1. Cu5Mg (R32, rhombohedral): GGA-PBEsol average volume per atom 12.3 A^3/atom
2. Sc3Au2Cu (P4/mmm), (110) surface, 4.7 Å film: HSE12s workfunction 3.76 eV
3. InNi6Sb (P-6m2, hexagonal), neutral antisite antimony on the nickel sublattice (Sb_Ni) (site 1 of 2), 24-site supercell: HSE06 average DOS within approximately ±0.4 eV of the Fermi level 0.430 states/eV per atom
4. PdCaBN (P4/nmm, tetragonal), barium on the calcium site (Ba_Ca), 1 in every 16 substituted: r2SCAN+SOC theoretical E_LUMO − E_HOMO 0.000 eV
5. Pd2WHfZr4Si8 (Cm, monoclinic): SevenNet-0 (machine-learned potential) (remark: doubtful: it relaxed to a cell whose proportions differ from the given one's by over 8%) bulk modulus B_0 146 GPa
6. CdS(11-20) (R3m, rhombohedral), 6.2 Å thin film: GGA-PBEsol VBM depth below vacuum 5.99 eV; vs measured: CdS (phase not stated): ionisation energy 7.26 eV (photothreshold)
7. Ag2CaSrAs2(11-20) (P-3m1, trigonal), 11.1 Å thin film: r2SCAN+rVV10 surface energy per unit area 0.99 J m-2
8. Ga5RhIrBa (C2/m, monoclinic): r²SCAN average DOS within approximately ±0.4 eV of the Fermi level 0.414 states/eV per atom, mixing energy relative to BaIr2Ga5 and BaRh2Ga5 in the Immm structure -1.338 meV per atom